DFT results

Compound	Symmetry	Theory	Remark	Enthalpy of formation [eV atom⁻¹]
TiV₂W₃N₆	Imm2, no. 44	LAK	doubtful: it includes the strain energy of another functional's geometry	-0.86
HfSn₂SiO₈	P1̄, no. 2	r²SCAN	doubtful: it includes the strain energy of another functional's geometry	-2.49